Calculated properties

## TiCl2(O2CH)⁺ + Cl + 2e⁻ channel in electron ionization of gaseous TiCl3(O2CH)
PBE0-D3(BJ)//ωB97X-D3(BJ) results
remark: not checked against measurements
thermochemical reaction threshold ΔE(0 K): 11.48 eV

## Ru(0001)-(2×2) with 0.25 ML of O in hcp sites, surface Ru atom (bonded to H and 9 Ru, and to Si of the adsorbate; 1.2 Å below the adsorbate-free surface's top heavy atom; one of 2 alike) beside reacted SiH3 (split into SiH2 (on O and Ru) and H (on Ru)), at a coverage of 0.99/nm²
r2SCAN ΔSCF on r2SCAN+rVV10 geometries results
remark: its lab check passed, but had no case like this; other products may be lower
BE(Ru 3d5/2) relative to the Fermi edge with single-line experimental calibration: 279.72 eV
Ru 3d5/2 chemical shift referenced to the substrate's own Ru 3d5/2 line: -0.28 eV
initial-state term of ΔE_B(Ru 3d5/2) relative to the substrate line: -0.36 eV
final-state term of ΔE_B(Ru 3d5/2) relative to the substrate peak: 0.08 eV

## rutile TiO2, (111) film strained 25% of the way to the lattice of RhO2, space group Imma
DFT-PBEsol results
remark: not checked against measurements; its symmetry isn't settled
energy of the strained cell relative to the stress-free cell: 1.5 meV per formula unit
mean in-plane stress σ_∥ (tension positive): -1.2 GPa
in-plane strain ε_a imposed through the basal lattice constant (tensile > 0): -0.68 %
c-parameter misfit strain imposed on the film plane (+ tensile, − compressive): 1.19 %

## 4H-carborundum (space group P6_3mc, hexagonal), pair made of O in an interstitial position and O in an interstitial position, most favourable atomic arrangement for each defect charge
DFT-r2SCAN results
remark: not checked against measurements
relaxation volume in charge state 0: 16.6 Å3
rate of change of formation energy with (001) in-plane biaxial tensile strain at charge 0: -379 meV/%
minimum ∂E_form/∂ε over orientations, uniaxial tension along [100] with lateral relaxation, charge state 0: -178 meV/%
rate of change of the formation energy with uniaxial-stress tensile strain along [100], q = 0, highest value over orientations: -100 meV/%

## Be-doped tetragonal (P42/nmc) HfO2 with Be on 9.38% of cation sites and compensating vacancies on 4.69% of O sites, cell and ions relaxed to zero stress, single Hf29Be3O61 SQS cell
HSE06 on r2SCAN+rVV10 geometries results
remark: not checked against measurements; the polar phase is strongly distorted; a more distorted form of the stress-free polar phase is lower; the tetragonal cell is distorted, and is tetragonal only on average
offset of the highest occupied level from that of the polar Pca2_1 phase, aligned at the anions: -0.05 eV
conduction band minimum relative to that of the polar Pca21 phase (aligned at the anions): 0.16 eV

## hydroxyl-terminated hexagonal La2O3(0001) with a surface OH density of 10.0 nm⁻², surface O atom (bonded to 6 La; 3.2 Å below the surface's top heavy atom; one of 2 alike)
r2SCAN ΔSCF on r2SCAN+rVV10 geometries results
remark: its lab check passed, but had no case like this; one of several forms of this termination; the surface is metastable, as it has a lower form; the substrate's O line converged slowly
initial-state term of ΔE_B(O 1s) relative to the substrate line: -0.17 eV

## aqueous [Ru(NO3)3(H2O)3] complex, octahedral, doublet, ligand bound by 3 O; ligand, in any protonation state: nitrate
ωB97M-V/SMD//B3LYP-D4 with no outer waters results
lowest Wiberg bond order from Ru to the ligand's O: 0.43
highest Wiberg bond order from Ru to the ligand's O: 0.46
WBI_min(Ru–OH2): 0.34
highest Wiberg bond index (WBI) between Ru and a coordinated water molecule: 0.36

## the gas-phase ion-pair formation e⁻ + TeCl(NEtMe) → Te(NEtMe)⁺ + Cl⁻ + e⁻
r2SCAN-D4//ωB97X-D3(BJ) results
remark: not checked against measurements; a ground state's spin is unsure
thermochemical reaction threshold ΔE(0 K): 6.47 eV

## amorphous indium gallium oxide with an atomic In:Ga ratio of 3:1, O atom (bonded to 1 In and 3 Ga; 3.10 Å from the defect) at interstitial H (charge +1; as a hydroxyl; nearest metals In at 2.8 Å, Ga at 2.9 Å, In at 2.9 Å, In at 3.1 Å and In at 3.1 Å)
HSE06 on r2SCAN geometries results
remark: such values missed their lab check; a learned potential made the glass; includes a lasting rearrangement of the glass
¹⁷O quadrupole coupling constant (C_Q): 4.35 MHz

## a-Ta2O5 (4.7 OH/nm²), trimethoxy(propyl)silane adsorbed, 1.27 nm² of surface per supercell
transition-state theory on rev-vdW-DF2//r2SCAN+rVV10 results
remark: not checked against measurements; one patch of a glass that a learned potential made; the slab has a lower form
Arrhenius activation energy of molecular desorption at 250 °C: 1.22 eV
log10 of the molecular desorption rate constant in s⁻¹ at 150 °C: 7.1
log10 of the molecular desorption rate constant in s⁻¹ at 250 °C: 9.9
log10 of the molecular desorption rate constant in s⁻¹ at 350 °C: 11.7
log10 of the molecular desorption rate constant in s⁻¹ at 450 °C: 13.1

## splitting of chemisorbed Si3H8 into adsorbed SiH3SiH2SiH2 and a hydrogen adatom on Si-terminated NbSi2(10-12)
rev-vdW-DF2 results
remark: it probably has a faster way to split
d_TS(Si-H), breaking bond: 1.94 Å
magnitude of the imaginary frequency at the transition state in the rigid-slab approximation: 338 1/cm
Q_ads^TS (Bader, net): -1.00 e
zero-point energy contribution to the forward activation barrier: -0.05 eV

## baddeleyite-type hafnium(IV) oxide, pair made of H in an interstitial position and N in an interstitial position, charge -1, spin 1/2, about C1 symmetry, nucleus: Hf with 7 O at 2.12 to 2.30 Å, 1 N at 2.21 Å and 1 H at 2.45 Å, 2.21 Å from the atom with the most spin
r2SCAN on HSE06 geometries results
remark: this charge is never the stable one
N↑ − N↓ in the atom's Voronoi cell: -0.010 electrons

## aluminium arsenide (space group F-43m, cubic), ISF lying in the (111) plane
HSE06 on r2SCAN geometries results
planar fault energy: 23.5 mJ/m²

## Lu/Nb co-doped tetragonal HfO2 (P42/nmc) with 6.25% Lu and 6.25% Nb on the cation sites, cell and ions relaxed to zero stress, single Hf28Lu2Nb2O64 SQS cell
r2SCAN+rVV10 results
remark: this method missed its lab check; the tetragonal cell is distorted, and is tetragonal only on average; the cell is held, and may deform if free; functionals disagree widely
ε_r^S (static, mean): 50.8
ε_min^S (static, smallest principal value): 20.0
median principal value of the static relative permittivity tensor, constant strain: 62.0
highest principal static relative permittivity at constant strain: 70.5

## amorphous InGaZnO_x (In/Ga/Zn molar ratio 1/1/2), Ga atom (bonded to 4 O; 3.40 Å from the defect) at an O vacancy (charge +2; the missing O was bonded to 1 In and 2 Ga; nearest metals In at 2.2 Å, Ga at 3.0 Å, Ga at 3.0 Å, Zn at 3.1 Å and Ga at 3.4 Å)
DFT-r2SCAN results
remark: not checked against measurements; a learned potential made the glass; without the cell's charged background, about 0.2 eV higher per unit of positive charge; with the core hole its sign may differ
Ga 1s binding energy shift in the initial-state approximation, relative to the Ga mean in the pristine film: 0.08 eV
initial-state Ga 1s core-level binding energy shift relative to the same atom in the defect-free structure: 0.04 eV

## SiH2I2 on am-Al2O3 with a surface OH concentration of 7.2×10¹⁴ cm⁻², molecular adsorbate, areal density 0.90 nm⁻²
RPBE-D3//r2SCAN+rVV10 results
remark: not checked against measurements; partly dissociated, with a bond stretched by over 18%; one small patch, and a learned potential made the glass; the surface is metastable, as it has a lower form; a bond of the surface opens
adsorption energy (negative if bound): -1.14 eV

## amorphous SiOCN with 11% H (modelled as Si40O40N18C10H14), one Kr atom, at one cell's bottleneck, in a ring of 8 Si, 1 C, 2 N and 5 O atoms, centred 2.12 Å from the nearest atom of the undisturbed glass, closest contact Kr to H 2.40 Å
PBE0-D3(BJ) on r2SCAN+rVV10 geometries results
remark: not checked against measurements; the glass is a bond-switching model
overall permeation barrier along the optimal minimum-energy path (MEP) through the glass, referenced to the isolated gas species: 0.80 eV
bottleneck energy of the easiest diffusion path through the glass, relative to the most stable site: 1.07 eV

## adsorbed SiClI3 on the silicon-terminated (210) surface of TiSi (indexed with b < c < a)
rev-vdW-DF2 results
remark: this method missed its lab check; an adsorbate has partly split; some starts fell apart, so it may be short-lived
adsorption energy E_ads (negative = bound): -2.34 eV
reaction energy of formation from gaseous HCl, SiH4, HI and H2: -5.09 eV

## isolated Hf atom on free-standing monolayer h-BN with a four-atom hole (one N and its 3 neighbours) passivated by one H on each of its 6 rim atoms
HSE06+rVV10 on r2SCAN+rVV10 geometries results
remark: the same calculation in r2SCAN+rVV10 missed its lab check; a lower state that displaces an atom of the sheet isn't counted
depth of the deepest binding site below the free-atom energy (positive if bound): 0.89 eV
most favorable site energy, adatom on the perfect sheet as reference: -0.11 eV

## Hf(NEt2)4 adsorbed on Si(100)-(2×1), with one OH and one H on each dimer, and every OH on the same side of the row, coverage 0.42 per nm², reacted: HfC16H41N4 (with H from the surface, on O)
RPBE-D3//r2SCAN+rVV10 results
remark: not checked against measurements; other products may be lower
reactive adsorption energy from the gas (negative if exothermic): -1.74 eV

## (0001)-oriented β-Si3N4 with 6.0 NH2 and 6.0 NH surface species per nm², band of the Si-N stretch of NH2 bonded to Si (mixed with the motion of the slab's own bonds; bend of NH bonded to two Si; one mode per cell) at the reacting site after the step N-HfCl3* + NH3 → N-HfCl2(NH2)* + HCl (earlier: HfCl4 binds at N-H and loses Cl as HCl), computational cell 1.5 nm² in area
r2SCAN+rVV10 results
remark: not checked against measurements; the product may have lower forms
out-of-plane IR intensity per cell: 2.3 km/mol

## polar orthorhombic ZrO2 with Ti substituting for 6.25% of the cations, (111) thin film, in-plane biaxial strain 0%, one Zr30Ti2O64 quasirandom supercell, homogeneous ferroelectric switching along the Pbcm path in which O²⁻ penetrates the cation planes
DFT (LDA) results
remark: the same calculation in r2SCAN+rVV10 missed its lab check; real films switch at far lower fields
intrinsic coercive field from the maximum slope of the switching path, forward: 13.9 MV/cm
backward intrinsic coercive field (maximum-slope estimate from the switching path): 14.4 MV/cm

## O vacancy near the interface of SiO2 on the (0001) and (000-1) faces of 4H-SiC, 0.9 Å into the amorphous SiO2 from interface 1, the Si face, (0001), of 4H-SiC against SiO2, total charge 0, reaction: Si-Si + H2O → Si-OH + H-Si
DFT-r2SCAN results
remark: one path at one site in one model; the bonds that change differ from those named; an end point may not be fully relaxed; more than one step, with one saddle converged; only H's modes are counted; not checked against measurements
ZPE correction to the forward barrier (H): -0.180 eV
zero-point energy contribution to the forward reaction barrier for deuterium: -0.128 eV
ZPVE correction to the reverse reaction barrier with H: -0.121 eV
zero-point energy correction to the reverse barrier for deuterium: -0.086 eV
zero-point energy of the products minus that of the reactants, with hydrogen: -0.059 eV
ΔE_ZPE (reaction, D): -0.042 eV

## HfF4(100) slab with one more HfF4 unit, reaction HfBr* + F* + HBr(g) → HfBr2* + HF(g) at the added Hf atom (originally bonded to 6 F), periodic surface cell, 1.52 nm² in area
r2SCAN+rVV10 results
remark: not checked against measurements
reaction energy ΔE for taking up the ligand: 0.27 eV